Calculations on an O atom (bonded to 1 In and 2 Zn; 3.64 Å from the defect) at interstitial H (charge -1; as a hydroxyl; nearest metals Zn at 2.4 Å, Zn at 2.5 Å, Zn at 2.7 Å, Zn at 2.8 Å and In at 2.8 Å) in amorphous oxide of In and Zn in the atomic ratio 1:5 with HSE06 on r2SCAN geometries (remark: such values missed their lab check; a learned potential made the glass; it may ionize in a larger cell; metals trap two of the electrons, and in HSE06 such forms are almost never as stable as charge +1; includes a lasting rearrangement of the glass; the sign means little, as η is near 1) yield an oxygen-17 quadrupolar coupling C_Q of -3.42 MHz. With r2SCAN, we obtain for Hf in an interstitial position in cubic BAs (lowest-energy structure on the migration pathway) (remark: not checked against measurements) a lowest eigenvalue of the elastic dipole tensor in charge state 0 (positive for lattice expansion) of 11.6 eV, an intermediate eigenvalue of the elastic dipole tensor in charge state 0 (positive for lattice expansion) of 11.6 eV and a largest principal value of the elastic dipole tensor in charge state 0 (positive for lattice expansion) of 50.0 eV. With r2SCAN+rVV10, we obtain for a pair of substitutional Cl atoms on adjacent top and bottom S sites in freestanding monolayer 2H-WS2 (remark: such values missed their lab check) a (2+/+) charge transition level above the VBM of 0.24 eV, a (2+/+) charge transition level below the CBM of 1.73 eV, a Fermi-level position of the +2/+1 charge-state transition, with the vacuum level as zero of -5.71 eV, a (+/0) charge transition level above the VBM of 0.98 eV, a (+/0) charge transition level below the CBM of 1.00 eV and a Fermi-level position of the +1/0 charge-state transition, with the vacuum level as zero of -4.98 eV. With HSE06, we obtain for Ag on Al's site in wurtzite AlN (P63mc) (charge +1, spin 3/2, about C3v symmetry, nucleus: N with 4 Al at 1.88 to 1.89 Å, 4.78 Å from the atom with the most spin, mean of 3 alike) a smallest-magnitude principal value of the ¹⁴N hyperfine tensor of 0.21 MHz, a ¹⁴N HFC principal value A_ii (second largest in magnitude) of 0.23 MHz, a ¹⁴N HFC tensor principal value of greatest magnitude of 1.75 MHz and a core contribution to A_iso(¹⁴N) of -0.46 MHz. Calculations on a C atom (bonded to 3 H and N; one of 8 alike) of intact adsorbed Ta(NMe2)5 on clean Ru(0001) (θ = 0.99 nm⁻²) with r2SCAN ΔSCF on r2SCAN+rVV10 geometries (remark: not checked against measurements; at best metastable, as a reacted form is lower) yield a C 1s XPS chemical shift vs. C bonded to 3 H and N in gas-phase Ta[N(CH3)2]5 (adsorbate-free surface work function added) of -0.17 eV. Calculations on the elementary step CHCCCHO* + O* → CHCCCO* + OH* on Ir(100) with optB88-vdW//rev-vdW-DF2 (remark: not checked against measurements) yield a reaction energy at infinite separation of the adsorbed species of -0.17 eV. With RPBE//r2SCAN+rVV10, we obtain for the reaction O-WCl4* + N2H4 → O-WCl3(NHNH2)* + HCl (co-reactant's ligand exchange; following O-H* + WCl5 → O-WCl4* + HCl; the grafted W is bonded to one O and one OH of the surface) on hydroxylated (101) surface of α-cristobalite SiO2, 4.9 OH nm⁻², all single silanols (A = 1.63 nm² per surface cell) (remark: r2SCAN+rVV10 missed its lab check on barriers; the saddle may be that of another motion) an activation energy from the adsorbed state of 1.32 eV and an E_TS − E(separated reactants) of 0.11 eV. Calculations on C on S's site next to Re on Mo's site in 2H-MoS2 (P63/mmc) (2H polytype, at the measured lattice, charge +1, Cs symmetry, local vibrational mode: the 2nd highest of 3, mainly a stretch of Re-C) with HSE06 yield a harmonic vibrational frequency of 639 1/cm. With r2SCAN ΔSCF, we obtain for the metal atom (of those within 4 Å) whose 1s level changes most at interstitial H (charge +1) in amorphous oxide of In and Zn in the atomic ratio 1:3 (remark: not checked against measurements; a learned potential made the glass; without the cell's charged background, about 0.2 eV higher per unit of positive charge; some sites include a lasting rearrangement of the glass) an In 3d XPS binding-energy shift from the element's average in the defect-free film (mean over 6 In-occupied sites) of 0.19 eV, an In 3d XPS binding-energy shift from the element's average in the defect-free film (lowest of 6 sites occupied by In) of -0.23 eV, an In 3d binding energy minus its mean over In atoms in the defect-free film, highest of 6 sites where the atom in question is In of 0.40 eV, an In 3d XPS binding-energy shift from the element's average in the defect-free film (mean over the 3 sites 5-fold coordinated by O) of 0.20 eV, an In 3d XPS binding-energy shift from the element's average in the defect-free film (mean over the 3 sites 6-fold coordinated by O) of 0.17 eV and a Zn 2p XPS binding-energy shift from the element's average in the defect-free film (mean over 25 Zn-occupied sites) of 0.24 eV. Calculations on a Si atom (bonded to 3 O at 1.62 to 1.65 Å and 1 Si at 2.58 Å; 1.3 Å from the defect's centre; 1.2 Å into the amorphous SiO2 from the interface) at an O vacancy (charge 0; 0.7 Å into the amorphous SiO2 from the interface) in a stack of SiO2 on Si0.5Ge0.5(001) strained to Si with HSE06 ΔSCF (remark: atoms' shifts narrowly missed their lab check; one small model of the interface; the alloy is an ordered stand-in; the frozen core made Si's shifts 12% too large in test molecules) yield an E_B(Si 2p, with defect) − E_B(Si 2p, same atom without defect) of -0.96 eV. With r2SCAN, we obtain for a free-standing 0.63 nm diameter [100] nanowire of Ru2Al3 (I4/mmm) (7 atoms per repeat, as Al4Ru3) (remark: this method missed its lab check on elements' work functions; magnetic here, unlike the bulk, perhaps spuriously) a Φ of 3.88 eV. With r2SCAN on HSE06 geometries, we obtain for a Si substitutional on As paired with an As monovacancy in GaAs (charge -1, spin 1/2, about C1 symmetry, nucleus: As with 4 Ga at 2.45 to 2.49 Å, 2.49 Å from the atom with the most spin) (remark: this charge is never the stable one) a ⁷⁵As NQCC of 24.0 MHz and a net spin within the atom's Voronoi cell of 0.058 electrons. Calculations on a Co substitutional on Li in ferroelectric LiTaO3 (R3c) (dopant-favourable growth limit, (Δμ_Co, Δμ_Li) = (0, -2.55) eV with respect to the elements) with r2SCAN with HSE06 band edges (remark: not converged with the cell's size; a lower state may be missing; not checked against measurements) yield a formation energy in the +6 charge state with the Fermi level at the valence band maximum of -7.84 eV. Calculations on one impact of a neutral 50 eV Ar atom on Si0.5Ge0.5(100)-2×1 passivated with one chlorine atom per dimer atom (incident at 75° from the normal, on a line that passes 1.85 Å from Cl 1.9 Å above the top and 1.08 Å from Cl 2.0 Å above the top, slab at 0 K) with r2SCAN molecular dynamics (remark: not checked against measurements; one trajectory, not a mean) yield a θ_f (scattered Ar, from normal) of 75 deg and an Ar scattering angle on reflection (0 = undeflected) of 34 deg. Calculations on a Hf substitutional on La paired with a Sr substitutional on La in hexagonal La2O3 (charge +1, spin 1/2, about C1 symmetry, nucleus: La with 7 O at 2.34 to 2.77 Å, 2.67 Å from the atom with the most spin) with r2SCAN on HSE06 geometries (remark: a lower, rearranged state exists; the isotropic part lacks core polarization) yield a ¹³⁹La isotropic hyperfine coupling constant of -14.8 MHz and an anisotropic ¹³⁹La hyperfine coupling constant b (A∥ = a + 2b) of 1.47 MHz. With DD-PBE0 on HSE06 geometries, we obtain for Ag on Ti's site in tetragonal SrTiO3 (I4/mcm) (charge -1, spin 1, about C1 symmetry, nucleus: Ti with 6 O at 1.88 to 2.05 Å, 3.93 Å from the atom with the most spin, mean of 2 alike) (remark: some of the distortion may be the host's own) a net spin within the atom's Voronoi cell of 0.020 electrons.